Computed values

crystal, space group, case, method, remark, substitutional energy [eV]
Cu2CdSiSe4, I-4, "Bi substituting for Cd, 1 in 4", revPBE+D3(BJ), doubtful: it includes the strain energy of another functional's geometry, 2.28
MgZn2O3, P3m1, "Ga_Zn (site 1 of 2), site fraction 1/8", DFT-PBEsol, -, -0.14
ordered W0.75Mo0.25Si2, P2/m, "Nb_W (site 1 of 2), site fraction 1/6", DFT-r2SCAN, doubtful: it includes the strain energy of another functional's geometry, -0.29
AgTaS3, Cmcm, "Mo_Ta, site fraction 1/6", DFT-PBEsol, -, 1.75